NaCuZrSe₃ (Pnma); r2SCAN; E_compound − E_competing phases -25 meV/atom